DFT results

When In2O4SiZn (space group C2/m, #12) (ε_biax = +1.5% in the (001) plane) is calculated with PBEsol, the R at 589 nm is 40.83 %, the refractive index n (λ = 589 nm) is 2.976, the imaginary refractive index (589 nm) is 2.076, the refractive index n (λ = 193 nm) is 1.558 and the imaginary refractive index (193 nm) is 0.962. We ran r2SCAN+SOC on BeFe2Si (space group P4/mmm, #123) and found that its magnetic moment is 0.3 μ_B/atom.